DFT results

| Formula | Space group | Method | Main component Vzz of the EFG tensor at Li [×10²¹ V/m²] | Quadrupole asymmetry parameter for lithium | Magnitude of the Li quadrupole coupling constant [MHz] | Highest Li NQR frequency [MHz] | Main component Vzz of the EFG tensor at V [×10²¹ V/m²] | Quadrupole asymmetry parameter for vanadium |
|---|---|---|---|---|---|---|---|---|
| monoclinic Li2V(AsO4)(CO3) | P21/m | r2SCAN | 0.134 | 0.62 | 0.130 | 0.069 | -7.90 | 0.70 |